[DFT-r2SCAN] O vacancy with extra F near the As-terminated In₀.₅Ga₀.₅As(001)/Al₂O₃ interface, 1.8 Å into the amorphous Al2O3 from interface 1, the upper As-terminated (001) face of In0.5Ga0.5As against Al2O3 (remark: one site in one model; shallow levels aren't counted): q (E_VBM ≤ EF ≤ E_CBM, In₀.₅Ga₀.₅As) = 1 e